TiRu4Ge3 [I4/mmm], (100) surface, 8.5 Å film by DFT (r2SCAN) => surface formation energy 1.64 J/m2
TaRh [P4/nmm], (001) slab, 6.0 Å thick film by r2SCAN-L => surface formation energy 3.12 J/m2
Mn$_2$RuSn [F$\bar{4}$3m], (110) slab, 4.3 Å thick film by hybrid DFT (HSE06) (remark: doubtful: it includes the strain energy of another functional's geometry) => surface formation energy 0.97 J/m2
Sc2FePt [P4/mmm], (110) surface, 6.7 Å film by r2SCAN+rVV10 => surface formation energy 1.72 J/m2
Pb$_3$Sn$_3$SeTe$_5$ [P2/m], (110) slab, 3.9 Å thick film by DFT (r2SCAN) => surface formation energy 0.45 J/m2
TaCo$_2$Ni [R$\bar{3}$m], (0001) slab, 18.5 Å thick film by hybrid DFT (HSE06) (remark: doubtful: it includes the strain energy of another functional's geometry) => surface formation energy 0.48 J/m2
TiTaO4 [P2/c], (010) surface, 5.6 Å film by PET-OMat-S (machine-learned potential) => surface formation energy 0.88 J/m2
CaMnSb$_2$ [P4/nmm], (101) slab, 7.9 Å thick film by PBEsol+SOC (remark: not the ground state) => surface formation energy 0.59 J/m2
Bi$_2$Sb$_2$Te$_3$ [R$\bar{3}$m], (11$\bar{2}$0) slab, 8.7 Å thick film by hybrid DFT (HSE06) (remark: doubtful: it includes the strain energy of another functional's geometry) => surface formation energy 0.31 J/m2
Au$_3$CuIn [P2$_1$/c], (001) slab, 16.6 Å thick film by DFT (PBEsol) => surface formation energy 1.08 J/m2
Ti$_3$Pd$_4$In$_2$ [P$\bar{3}$m1], (10$\bar{1}$0) slab, 11.5 Å thick film by hybrid DFT (HSE06) (remark: doubtful: it includes the strain energy of another functional's geometry) => surface formation energy 1.56 J/m2
Zr4RuAlC2 [P-6m2], (11-20) surface, 4.9 Å film by PET-OMat-S (machine-learned potential) => surface formation energy 1.89 J/m2